DFT results

| compound | space group | functional | G [GPa] | Young's modulus E [GPa] |
|---|---|---|---|---|
| beta-hafnium oxide phosphate | - | r2SCAN | 72 | 189 |
| PbSnTe2 | R-3m | r2SCAN | 28 | 70 |